When gaseous IrCp(vtms)(CO) (name: carbonyl(cyclopentadienyl)(vinyltrimethylsilane)iridium) is calculated with ωB97M-V//ωB97X-D3(BJ), the change in the cation's energy on relaxing from the neutral's geometry is -0.63 eV. When gaseous Co(CO)(NO)(NMe3) (name: carbonyl(nitrosyl)(trimethylamine)cobalt) is calculated with ωB97M-V//ωB97X-D3(BJ) (remark: spin-contaminated), the change in the cation's energy on relaxing from the neutral's geometry is -0.29 eV.